{"compound": "PtAlSn", "space_group": "F-43m", "method": "LDA", "mixing enthalpy with respect to Fm-3m PtSn2 and Fm-3m PtAl2 [meV/atom]": 9.844}